DFT results

[DFT-LDA] Mo3Pt5 (space group Pbam): electronic DOS in a window of about ±0.4 eV centered on the Fermi energy = 1.019 states/eV per atom
[BEEF-vdW] Ni₄PtFe (space group C2/m, monoclinic), [001], [010] shear strain component = +3.6%: magnetic moment = 0.94 μ_B/atom
[PET-OMat-S (machine-learned potential)] HfRhPdZn (space group I-4m2): minimum optical phonon frequency ω_min at the Γ point (imaginary modes negative) = 122.5 cm-1
[EAM (force field)] CuNi₄Pt₅ (space group P4/mmm, tetragonal) (remark: without LO-TO splitting): highest Γ-point phonon frequency = 245 cm-1